DFT results

Compound, System, Theory, Mean length of the stretching bonds [Å]
hydroxylated (-111) face of monoclinic-phase HfO2 with singly coordinated OH at 2.3 nm⁻² and bridging OH at 2.3 nm⁻², "band of the Hf-O stretch of OH bonded to Hf (mixed with the motion of the slab's own bonds; one mode per cell) at the reacting site before the step O-H* + Ru(EtCp)(dmpd) → O-Ru(EtCp)* + Hdmpd (dmpd = 2,4-dimethylpentadienyl), computational cell 1.3 nm² in area", DFT (PBEsol), 2.049